Calculated properties

formula  functional  forward activation barrier from the adsorbed reactant [eV]
CHCHO* dissociation into HCO* and CH* on Ru(10-11)  RPBE//rev-vdW-DF2  0.63